crystal  space group  case  theory  remark  result
alpha-quartz SiO2  -  N at the O position complexed with a Li interstitial (N(O)–Li(i)), charge +1, spin 1/2, about C1 symmetry, nucleus: O with 2 Si at 1.61 to 1.62 Å, 2.65 Å from the atom with the most spin  r2SCAN on HSE06 geometries  in a test radical the isotropic part was over 25% off the all-electron value  ¹⁷O A_iso -12.0 MHz; anisotropic ¹⁷O hyperfine coupling constant b (A∥ = a + 2b) -5.41 MHz
HfZrO4  Pc  Ga on Hf's site next to Ta on Hf's site, polar orthorhombic phase, Hf and Zr in alternate (001) planes, charge -1, spin 1/2, about C1 symmetry, nucleus: O with 1 Ga at 2.06 Å, 2 Zr at 2.16 to 2.29 Å and 1 Ta at 2.25 Å, 2.25 Å from the atom with the most spin  DD-PBE0 on HSE06 geometries  -  ¹⁷O A_iso -0.03 MHz; anisotropic ¹⁷O hyperfine coupling constant b (A∥ = a + 2b) -3.88 MHz; ¹⁷O C_Q -2.17 MHz; Voronoi spin population of the atom 0.036 electrons
baddeleyite-type HfO2  -  Sc at the Hf position complexed with Ta at the Hf position (Sc(Hf)–Ta(Hf)), charge +1, spin 1/2, about C1 symmetry, nucleus: O with 2 Hf at 2.14 to 2.24 Å and 1 Sc at 2.19 Å, with the most spin  PBEsol on HSE06 geometries  -  ¹⁷O A_iso -17.8 MHz; anisotropic ¹⁷O hyperfine coupling constant b (A∥ = a + 2b) -71.6 MHz; ¹⁷O C_Q -7.67 MHz; Voronoi spin population of the atom 0.492 electrons
α-Al2O3  -  Zn at the Al position complexed with the O vacancy (Zn(Al)–V(O)), charge 0, spin 1/2, about C1 symmetry, nucleus: O with 4 Al at 1.87 to 1.98 Å, 3.9 Å from the atom with the most spin  PBEsol on HSE06 geometries  -  ¹⁷O A_iso -21.7 MHz; anisotropic ¹⁷O hyperfine coupling constant b (A∥ = a + 2b) -4.37 MHz; ¹⁷O C_Q 2.46 MHz; Voronoi spin population of the atom 0.038 electrons
monoclinic ZrO2  -  Ca at the Zr position complexed with a H interstitial (Ca(Zr)–H(i)), charge 0, spin 1/2, about C1 symmetry, nucleus: O with 1 H at 1.83 Å, 2 Zr at 2.02 to 2.09 Å and 1 Ca at 2.25 Å, 2.77 Å from the atom with the most spin  HSE06  this charge is never the stable one  ¹⁷O A_iso -3.88 MHz; anisotropic ¹⁷O hyperfine coupling constant b (A∥ = a + 2b) -3.26 MHz; ¹⁷O C_Q 1.52 MHz; EFG asymmetry parameter η 0.27; Voronoi spin population of the atom 0.017 electrons; spin-up minus spin-down s occupation in the atom's PAW sphere 0.001 electrons